{"formula": "gas-phase dissociative ionization e⁻ + BEtCl → BEt + Cl⁺ + 2 e⁻", "xc": "B2GP-PLYP-D3(BJ)//ωB97X-D3(BJ)", "remark": "not checked against measurements", "thermodynamic threshold (T = 0 K) [eV]": 17.06}
{"formula": "amorphous InGaZnO4 generated with a cooling rate of 270 K/ps", "case": "O atom (bonded to 1 In and 3 Zn; 3.10 Å from the defect) at an O vacancy (charge +2; the missing O was bonded to 1 In, 1 Ga and 1 Zn; nearest metals In at 2.6 Å, Zn at 2.7 Å, Zn at 2.8 Å, Ga at 2.9 Å and In at 3.1 Å)", "xc": "HSE06 on r2SCAN geometries", "remark": "such values missed their lab check; a learned potential made the glass; includes a lasting rearrangement of the glass", "¹⁷O C_Q [MHz]": -2.56}
{"formula": "amorphous oxide with a metal composition of In:Ga:Zn = 2:1:1", "case": "O atom (bonded to 1 In, 1 Ga and 1 Zn at 1.83 to 2.12 Å), quenched, defect-free, sample ID 5", "xc": "HSE06 on r2SCAN geometries", "remark": "such values missed their lab check; a learned potential made the glass", "¹⁷O C_Q [MHz]": 4.39}
{"formula": "gas-phase reaction IrCp(CO)2 + NH3 → Ir(NH2)(CO)2 + CpH", "xc": "CCSD(T)//PBE0-D3(BJ)", "remark": "not checked against measurements; the saddle lies below the separated products; the barrier from the reactants' complex may be much higher", "Δ‡H (one step, 298 K, from separated reactants) [kJ/mol]": 119.5}
{"formula": "hydroxylated (101) surface of α-cristobalite SiO2, 4.9 OH nm⁻², all single silanols", "case": "reaction O-AlMe2* + N2H4 → O-AlMe(NHNH2)* + CH4 (co-reactant's ligand exchange; following O-H* + AlMe3 → O-AlMe2* + CH4; the grafted Al is bonded to one O and one OH of the surface), surface supercell of 1.63 nm²", "xc": "ωB97M-V//r2SCAN+rVV10 with a CCSD(T) cluster correction", "remark": "not checked against measurements", "reactant adsorption energy (negative if bound) [eV]": -1.10, "product-complex energy relative to the separated reactants (products adsorbed, not yet desorbed) [eV]": -0.61}
{"formula": "gas-phase reaction Zr(NHtBu)(OMe)3 → Zr(OMe)3 + NHtBu", "xc": "a collision-limit estimate on ωB97M(2)//PBE0-D3(BJ)", "remark": "not checked against measurements", "common logarithm of an upper bound on the high-pressure-limit rate constant in s⁻¹ at 200 °C": -22.4, "common logarithm of an upper bound on the high-pressure-limit rate constant in s⁻¹ at 300 °C": -14.9, "common logarithm of an upper bound on the high-pressure-limit rate constant in s⁻¹ at 400 °C": -9.6}
{"formula": "wurtzite ZnO", "sg": "P63mc", "case": "substitutional Ge impurity at the Zn site (GeZn), charge +2, atom: Zn with 4 O at 1.93 to 2.11 Å, 3.3 Å from the defect", "xc": "HSE06 ΔSCF on r2SCAN geometries", "remark": "such values missed their lab check, which had only other elements", "change in zinc 2p binding energy from its perfect-crystal value [eV]": 1.10}
{"formula": "a shorted capacitor of tetragonal (P4mm) BaTiO3 (001) between SrO-ended SrRuO3(001) electrodes", "case": "13 cation planes thick, ending in TiO2, cubic perovskite SrRuO3 strained to fit the film, abrupt single-domain model", "xc": "r2SCAN+rVV10", "remark": "not checked against measurements", "zero-field out-of-plane polarisation of the structure at the centre of the film [μC/cm2]": 16.6, "electric displacement field (D) at the film midplane [μC/cm2]": 15.4, "out-of-plane strain ε_zz in the middle of the film (vs. bulk at the same in-plane lattice constants) [%]": -1.3, "bulk-averaged out-of-plane polar cation–anion offset Δz_bulk [Å]": 0.14}
{"formula": "SiH4(ads) on CoSi(100) with Co/Si termination", "xc": "rev-vdW-DF2", "remark": "this method missed its lab check", "binding energy to the surface (negative if bound) [eV]": -1.07}
{"formula": "amorphous Si3N4 film surface with NH2 and NH site densities of 4.3 and 4.3 nm⁻², respectively", "case": "triethylaluminium adsorbed, 1.16 nm² periodic slab, gas held at 10 Pa", "xc": "transition-state theory on HSE06-D3(BJ)//r2SCAN+rVV10", "remark": "not checked against measurements; one patch of a glass that a learned potential made; the slab has a lower form", "log10 of the equilibrium fractional coverage of the molecular (non-dissociated) precursor state at 250 °C, ignoring its reactions": 0.0}
{"formula": "clean Ru(0001)", "case": "Si atom (bonded to N and 3 C) of intact adsorbed SiMe3(NEt2), adsorbed at a surface density of 0.99 × 10¹⁴ per cm²", "xc": "r2SCAN+rVV10", "Si-N bond distance [Å]": 1.82, "shortest Si–C bond [Å]": 1.86, "d_max(Si–C) [Å]": 1.88, "Δz above the uppermost heavy atom of the adsorbate-free surface [Å]": 3.5}
{"formula": "amorphous WO3 with 4.1 OH per nm² (a model of tungsten's native oxide) versus amorphous HfO2 with 6.7 OH per nm²", "case": "initial uptake of MoO2Cl2 after the inhibitor (dimethylamino)trimethylsilane (100 Pa; a layer with a one-molecule gap in each cell wherever it stays), precursor at 10 Pa", "xc": "transition-state theory on optB88-vdW//r2SCAN+rVV10 (no better than guessing on published processes)", "remark": "r2SCAN+rVV10 missed its lab check on sticking probabilities; first steps on ideal surfaces, not a film's selectivity; one patch of a glass that a learned potential made; this approach missed its lab check on selectivity; uptake on oxidised W may be too low", "log10 of the uptake rate on oxidised W over that on HfO2 at 250 °C": -10.6}
{"formula": "BF3* dissociation to BF2* + F* at the (211) surface of rhodium", "xc": "harmonic transition-state theory on optB88-vdW//rev-vdW-DF2", "remark": "the same calculation in rev-vdW-DF2 missed its lab check on barriers", "log10(k_f/s⁻¹) at 200 °C": 4.7, "log10(k_f/s⁻¹) at 300 °C": 5.9, "log10(k_f/s⁻¹) at 400 °C": 6.7, "log10 k_b (s⁻¹ per site, unit coverages) at 300 °C": 9.2, "log10 of the reaction probability per gas-surface collision at 300 °C": -6.1}
{"formula": "aqueous conversion of [Zr(C2H5O2)(OH)3(H2O)] (distorted octahedral, singlet, ligand bound by 1 alcohol O and 1 alcohol OH, protonated at coordinated alcohol O) to [Zr(C2H5O2)(OH)3(H2O)2] (octahedral, singlet, ligand bound by 1 alcohol O, protonated at alcohol O)", "case": "balanced by liquid water; ligand, in any protonation state: ethylene glycol", "xc": "r2SCAN-D4/SMD//B3LYP-D4 with no outer waters", "remark": "not checked against measurements", "standard Gibbs energy change at 25 °C [kJ/mol]": 10.7}
{"formula": "ZrO2 in the polar orthorhombic Pca2_1 phase", "case": "(101) film, +3% epitaxial strain", "xc": "r2SCAN+rVV10", "remark": "not checked against measurements", "ε_r^S (static, mean)": 31.1, "out-of-plane static relative permittivity of the film, strain-clamped": 29.1, "direction-averaged optical permittivity": 5.05, "κ along the long axis a (static, fixed strain)": 22.0, "ε_22^S (static)": 34.5, "static dielectric constant parallel to the polarization axis c at constant strain": 36.9}
{"formula": "bixbyite In2O3", "sg": "Ia-3", "case": "interstitial F, in the lowest form on its migration path", "xc": "DFT (r2SCAN)", "remark": "not checked against measurements", "relaxation volume for q = -1, E_F at the VBM [Å^3]": 6.5, "relaxation volume of the defect with charge -1, electron chemical potential at the CBM [Å^3]": 1.0}
{"formula": "diamond cubic Si", "sg": "Fd-3m", "case": "S on Si's site next to interstitial C, charge +1, spin 1/2, about Cs symmetry, nucleus: Si with 1 C at 1.89 Å and 3 Si at 2.35 to 2.43 Å, 1.89 Å from the atom with the most spin", "xc": "DD-PBE0 on HSE06 geometries", "remark": "the isotropic part lacks core polarization", "isotropic ²⁹Si hyperfine parameter A_iso [MHz]": 18.8, "²⁹Si dipolar hyperfine coupling T (A∥ = a_iso + 2T) [MHz]": 0.99}
{"formula": "clean TiN (100) facet", "case": "trichloro(cyclopentadienyl)hafnium adsorbed, supercell area of 1.16 nm²", "xc": "r2SCAN+rVV10", "remark": "not checked against measurements", "molecular adsorption energy (negative if bound) [eV]": -2.64}
{"formula": "clean (110)-oriented RuAl surface", "case": "O atom (bonded to C, and to Ru of the surface; one of 3 alike) of intact adsorbed dicobalt hexacarbonyl tert-butylacetylene, adsorbed at a surface density of 1.00 × 10¹⁴ per cm²", "xc": "r2SCAN+rVV10", "remark": "at best metastable, as a reacted form is lower", "O-C bond distance [Å]": 1.23, "O–Ru bond length to the surface [Å]": 2.24, "Δz above the uppermost heavy atom of the adsorbate-free surface [Å]": 2.3}
{"formula": "NiAl", "sg": "Pm-3m", "case": "Pt on Al's site", "xc": "RPBE on r2SCAN geometries", "remark": "not checked against measurements", "heat of solution of platinum (references: bulk Pt and bulk Al) [eV]": 0.64}
{"formula": "P42/nmc tetragonal ZrO2 containing 3.12% lutetium and 3.12% niobium on the metal sites", "case": "cell and ions relaxed to zero stress, single Zr30LuNbO64 SQS cell", "xc": "HSE06 on r2SCAN+rVV10 geometries", "remark": "not checked against measurements", "calculated electronic band gap (counting any defect levels) [eV]": 4.96}
{"formula": "4H-SiC", "sg": "P63mc", "case": "complex of a substitutional P impurity at the C site and a substitutional P impurity at the Si site (PC–PSi), lowest-energy configuration for each charge state", "xc": "hybrid DFT (HSE06)", "remark": "not checked against measurements", "relaxation volume ΔV_rel of the 0 charge state [Å^3]": 10.9, "biaxial strain coefficient of the formation energy, (001) plane, tensile strain positive, charge state q = 0 [meV/%]": -300, "dE_f/dε for uniaxial stress ∥ [100] (ε > 0 in tension, q = 0, min. over orientations) [meV/%]": -138, "strain sensitivity of the defect formation energy under [100] uniaxial tensile stress, signed maximum over orientations (q = 0) [meV/%]": -80}
{"formula": "alpha-GeTe", "sg": "R3m", "case": "Er on Ge's site, with the pure elements as reservoirs", "xc": "rev-vdW-DF2 with HSE06 band edges", "remark": "the guest's 4f shell is frozen; not checked against measurements", "E_form (E_F at midgap) [eV]": -2.27, "ground-state defect charge for E_F − E_V = E_g/2 [e]": 1}
{"formula": "Fe substituting for Mo adjacent to V_S in free-standing monolayer 2H-MoS2", "xc": "rev-vdW-DF2", "remark": "its spin or shape changed in this method; such values missed their lab check", "transition level ε(0/+1) measured from the VBM [eV]": 0.14, "transition level ε(0/+1) measured down from the CBM [eV]": 1.59, "ε(+1/0) vs. vacuum [eV]": -6.02}